Calculated properties

## amorphous Al2O3, one Ne atom
rev-vdW-DF2 on r2SCAN+rVV10 geometries results
remark: not checked against measurements; a learned potential made the glass
E_sol (most stable site, vs. free gas, < 0 if bound, median of 5 cells): 0.33 eV

## fluorinated silicate glass (SiOF) containing 7 at.% F (Si36F8O68 cell), one triplet O2 molecule
PBE0-D3(BJ) on r2SCAN+rVV10 geometries results
remark: not checked against measurements; the glass is a bond-switching model; the search can miss sites where the gas takes an electron or reacts
E_sol (most stable site, vs. free gas, < 0 if bound, median of 5 cells): -0.21 eV

## B-doped silica glass with B/Si = 4/15 (simulated as Si30B8O72), one Ar atom
r2SCAN on r2SCAN+rVV10 geometries results
remark: not checked against measurements; the glass is a bond-switching model
E_sol (most stable site, vs. free gas, < 0 if bound, median of 5 cells): -0.08 eV

## amorphous SiOCN (hydrogen content 11 at.%, cell composition Si40O40N18C10H14), one triplet O2 molecule
rev-vdW-DF2 on r2SCAN+rVV10 geometries results
remark: not checked against measurements; the glass is a bond-switching model; the search can miss sites where the gas takes an electron or reacts
E_sol (most stable site, vs. free gas, < 0 if bound, median of 5 cells): -0.28 eV

## H12Si108 model of a-Si:H with 10% H, one NO molecule
r2SCAN on r2SCAN+rVV10 geometries results
remark: not checked against measurements; a learned potential made the glass; the search can miss sites where the gas takes an electron or reacts; for the intact gas, which may also react with the glass; in some cells the gas is partly an ion, which semilocal DFT favours
E_sol (most stable site, vs. free gas, < 0 if bound, median of 5 cells): 0.03 eV

## Si2N2O glass, one H2 molecule
r2SCAN on r2SCAN+rVV10 geometries results
remark: not checked against measurements; a learned potential made the glass
E_sol (most stable site, vs. free gas, < 0 if bound, median of 5 cells): 0.05 eV

## a-SiCN:H (21 at.% H, Si46N32C26H28), one CH4 molecule
PBE0-D3(BJ) on r2SCAN+rVV10 geometries results
remark: not checked against measurements; the glass is a bond-switching model; for the intact gas, which may also react with the glass; in some cells counted from a lower form of the glass
E_sol (most stable site, vs. free gas, < 0 if bound, median of 5 cells): -0.38 eV

## amorphous organosilicate dielectric (SiCOH) averaging 0.67 methyl groups per silicon atom (simulated as Si27C18O45H54), one N2 molecule
rev-vdW-DF2 on r2SCAN+rVV10 geometries results
remark: not checked against measurements; the glass is a bond-switching model
E_sol (most stable site, vs. free gas, < 0 if bound, median of 5 cells): -0.21 eV

## SiO2 glass, one HCl molecule
r2SCAN+rVV10 results
remark: not checked against measurements; a learned potential made the glass
E_sol (most stable site, vs. free gas, < 0 if bound, median of 5 cells): -0.46 eV
solution energy E_sol including ZPE at the lowest-energy site (vs. the free gas, negative = bound, median of 5 cells): -0.40 eV

## organosilicate glass (SiCOH) with CH3/Si = 1 (Si22C22O33H66 model), one HF molecule
r2SCAN on r2SCAN+rVV10 geometries results
remark: not checked against measurements; the glass is a bond-switching model
E_sol (most stable site, vs. free gas, < 0 if bound, median of 5 cells): -0.44 eV

## Si4O5N2 glass, one Cl2 molecule
r2SCAN+rVV10 results
remark: not checked against measurements; a learned potential made the glass; for the intact gas, which may also react with the glass
E_sol (most stable site, vs. free gas, < 0 if bound, median of 5 cells): -0.17 eV
solution energy E_sol including ZPE at the lowest-energy site (vs. the free gas, negative = bound, median of 5 cells): -0.13 eV

## amorphous Si40C44H60 (SiC:H, [H] = 42 at.%), one Xe atom
PBE0-D3(BJ) on r2SCAN+rVV10 geometries results
remark: not checked against measurements; the glass is a bond-switching model
E_sol (most stable site, vs. free gas, < 0 if bound, median of 5 cells): 0.38 eV

## Si42C10O64 model of amorphous silicon oxycarbide containing 9 at.% carbon and no hydrogen, one Xe atom
r2SCAN on r2SCAN+rVV10 geometries results
remark: not checked against measurements; the glass is a bond-switching model
E_sol (most stable site, vs. free gas, < 0 if bound, median of 5 cells): -0.07 eV

## amorphous Ta2O5, one He atom
PBE0-D3(BJ) on r2SCAN+rVV10 geometries results
remark: not checked against measurements; a learned potential made the glass
E_sol (most stable site, vs. free gas, < 0 if bound, median of 5 cells): -0.01 eV

## sp²-hybridized amorphous BN, one N2 molecule
PBE0-D3(BJ) on r2SCAN+rVV10 geometries results
remark: not checked against measurements; the glass is a bond-switching model; for the intact gas, which may also react with the glass
E_sol (most stable site, vs. free gas, < 0 if bound, median of 5 cells): -0.24 eV

## amorphous hydrogenated carbon (a-C:H) containing 36 at.% hydrogen (C96H54 model), one N2 molecule
PBE0-D3(BJ) on r2SCAN+rVV10 geometries results
remark: not checked against measurements; the glass is a bond-switching model; for the intact gas, which may also react with the glass
E_sol (most stable site, vs. free gas, < 0 if bound, median of 5 cells): -0.26 eV